Simulation summary

crystal	space group	system	lab value	method	remark	result
Co3Ir2	Immm	-	-	DFT-LDA	-	net magnetic moment μ 0.9 Bohr magnetons per atom
Pt2GeSi	Pmn21	-	-	DFT-LDA	-	cell volume per atom 15 Å³ per atom
ordered Si0.875Ge0.125	P-43m	-	-	GGA-PBE	-	maximum phonon frequency at Γ (simulation cell) 490.7 1/cm; ΔE_mix vs. Fd-3m Si and Fd-3m Ge 9.648 meV atom⁻¹
SnGe	P3m1	Mn substituting for Sn (site 3 of 4), 1 in 16	-	GGA-PBEsol	doubtful: the moment doesn't fit the electron count, so bands are partly filled on this k-mesh	net spin magnetization integrated over the cell 4.555 μ_B; max. atomic spin moment ms 3.521 μ_B
ordered Sn0.5Ge1.5SiN4	Pm	Si_{i}^{0}, supercell size: 28 atoms	-	PBEsol0	-	theoretical widest band gap in the vicinity of the Fermi level 1.597 eV; theoretical ε(lowest unoccupied) − ε(highest occupied) 1.597 eV
N2TaZr	P-6m2	V_{Ta}^{0}, 36-atom supercell, elemental reference states	-	SCAN	doubtful: it includes the strain energy of another functional's geometry	E_f 2.6 eV
BiLi2NbO6	R-3	-	-	GGA-PBEsol	-	Debye temperature from elastic constants 523.3 K
(100) AsBeLi surface	P4/nmm	11.3 Å slab	-	GGA-PBE	-	electron affinity χ 3.0 eV
AuIP2	Pmma	-	-	GGA-PBE	-	theoretical bandgap energy 0.0 eV
ZrCuSi2	P4/nmm	neutral Si vacancy (4-fold site), under -1% of biaxial strain in the (001) plane (on the ordered crystal's own axes), 32-atom cell	-	GGA-PBE	-	average outward displacement of the defect's nearest neighbors -0.077 angstrom; maximum atomic displacement in the host lattice 0.077 angstrom
Bi2SeTe2	-	Te_{Se}^{0} in a sheet, supercell of 35 atoms at an in-plane biaxial strain of -1%	-	GGA-PBEsol	-	electron affinity χ 4.4 eV
rutile IrO2	-	-	formation enthalpy = -57.7 kcal/mol (TiO2 type, 298 K)	GGA-PBE	doubtful: it includes the strain energy of another functional's geometry	E_form -0.8 eV per atom
stishovite (O2Si)	-	(110) facet, 12.0 Å slab	O2Si (amorphous): electron affinity = 0.9 eV (300 K, approximate)	GGA-PBE	-	electron affinity χ 4.1 eV
AlNi6Ti	P4/mmm	Ti_{Al}^{0}, supercell size: 32 atoms	-	GGA-PBE	doubtful	density of states N(E) averaged over approximately EF ± 0.4 eV 0.487 states/eV per atom
Si3CSn2	P3m1	Bi substituting for Si (next to 1 Si and 3 Sn), 1 in 12	-	r²SCAN	-	density of states N(E) averaged over approximately EF ± 0.4 eV 0.190 states/eV per atom
ordered MgS0.75Te0.25	Pm	Bi_{Te} (site 2 of 2), sublattice concentration 1/4	-	r2SCAN+D3(BJ)-ATM	doubtful	net spin magnetization integrated over the cell 0.333 μ_B; max. atomic spin moment ms 0.087 μ_B
(100) AlTi surface	P4/nmm	7.0 Å slab	-	r2SCAN+rVV10	-	density of states N(E) averaged over approximately EF ± 0.2 eV 0.830 states/eV per atom
Mo3PtSe3Te5	Pm	-	-	vdW-DF	doubtful: it includes the strain energy of another functional's geometry	E_form -0.2 eV per atom
BiIn	P4/nmm	-	-	GGA-PBE	-	E_form 0.0 eV per atom
ordered InSe0.5S0.5	P-3m1	-	-	PBE+D3	-	effective mass of electrons 0.10 mₑ
PdPtSi	I-4m2	-	-	MACE-MPA-0 (machine-learned potential)	doubtful	cell volume per atom 16 Å³ per atom
CsK3Tl4O4	P1	-	-	r²SCAN	-	static εr 10
3C-AlN	-	-	AlN (wurtzite, P63mc): bulk modulus = 211 GPa	PET-OMat-S+D3(BJ) (machine-learned potential)	-	bulk modulus B 198 GPa
Zr2CN	R-3m	Nb substituting for Zr, 1 in 14	-	r²SCAN	-	density of states N(E) averaged over approximately EF ± 0.4 eV 0.249 states/eV per atom